Calculated properties

formula & symmetry & system & functional & relative change in volume ΔV/V$_0$ [%] \\
\hline
Co5Pd3 & R3m & at 10 GPa & r²SCAN & -4.645 \\